| Formula | Theory | Remark | Result |
|---|---|---|---|
| tetragonal Zr₅Te₄ (100)/cubic YIr₂ (110) interface | r²SCAN+rVV10 | - | ideal work of separation 2.85 J/m^2; shortest nearest-neighbour distance across the interface 2.62 angstrom; Φ(film) − Φ(substrate) -1.09 eV |
| cubic CdTe (111)B/rhombohedral B₆O (0001) interface | r²SCAN+rVV10 | - | ideal work of separation 1.62 J/m^2; shortest nearest-neighbour distance across the interface 2.26 angstrom; interface dipole -0.0215 eV |
| Fm-3m Au(100) on Pnma IrGe(001) | r²SCAN+rVV10 | - | ideal work of separation 2.39 J/m^2; shortest nearest-neighbour distance across the interface 2.49 angstrom; Φ(film) − Φ(substrate) 0.422 eV |
| Fm-3m Ir(111) on Fm-3m Pd(111) | r²SCAN+rVV10 | - | ideal work of separation 4.81 J/m^2; shortest nearest-neighbour distance across the interface 2.72 angstrom; Φ(film) − Φ(substrate) 0.280 eV |
| orthorhombic Ag₃AsS₄ (010)/tetragonal CaZnF₄ (112) interface | r²SCAN+rVV10 | - | ideal work of separation 0.547 J/m^2; shortest nearest-neighbour distance across the interface 2.41 angstrom; interface dipole -0.228 eV |
| cubic Al (111)/orthorhombic Ru₂Si (010) interface, coincidence cell 2 | r²SCAN+rVV10 | - | ideal work of separation 3.94 J/m^2; shortest nearest-neighbour distance across the interface 2.41 angstrom; Φ(film) − Φ(substrate) -0.745 eV |
| cubic BP (110)/orthorhombic RbO (011) interface | r²SCAN+rVV10 | - | ideal work of separation 0.505 J/m^2; shortest nearest-neighbour distance across the interface 3.44 angstrom; interface dipole 3.03 eV |
| Pnma MoO3(100) on F-43m InAs(110), fit 2 | r²SCAN+rVV10 | - | ideal work of separation 0.468 J/m^2; shortest nearest-neighbour distance across the interface 1.84 angstrom; interface dipole 2.06 eV |
| cubic TmN (100)/rhombohedral Ga₂O₃ (101̄1) interface | r²SCAN+rVV10 | - | ideal work of separation 1.91 J/m^2; shortest nearest-neighbour distance across the interface 1.96 angstrom; interface dipole -2.58 eV |
| Fm-3m Li2Te(111) on I4/mmm La2O2Te(101), fit 2 | r²SCAN+rVV10 | - | ideal work of separation 0.827 J/m^2; shortest nearest-neighbour distance across the interface 1.88 angstrom; interface dipole 1.18 eV |
| Fm-3m TiN(100) on P4/nmm SrTiN2(001) | r²SCAN+rVV10 | this method failed a lab check: work of separation | ideal work of separation 0.746 J/m^2 |
| trigonal TiTe₂ (0001)/cubic Ag (111) interface | r²SCAN+rVV10 | - | ideal work of separation 0.993 J/m^2; shortest nearest-neighbour distance across the interface 2.78 angstrom; Φ(film) − Φ(substrate) 0.549 eV |
| cubic Nb₃Sn (100)/hexagonal Ta₂GaC (0001) interface | r²SCAN+rVV10 | - | ideal work of separation 4.39 J/m^2; shortest nearest-neighbour distance across the interface 2.86 angstrom; Φ(film) − Φ(substrate) -0.911 eV |
| tetragonal MgSb₂O₆ (001)/rhombohedral BaSnF₆ (011̄2) interface | r²SCAN+rVV10 | - | ideal work of separation 1.29 J/m^2; shortest nearest-neighbour distance across the interface 1.95 angstrom; interface dipole 0.962 eV |
| tetragonal RuO₂ (110)/cubic Au (110) interface, coincidence cell 3 | r²SCAN+rVV10 | - | ideal work of separation 1.38 J/m^2; shortest nearest-neighbour distance across the interface 2.03 angstrom; Φ(film) − Φ(substrate) 0.518 eV |
| cubic Pb (111)/cubic TiN (100) interface | r²SCAN+rVV10 | - | ideal work of separation 0.850 J/m^2; shortest nearest-neighbour distance across the interface 3.08 angstrom; Φ(film) − Φ(substrate) 0.829 eV |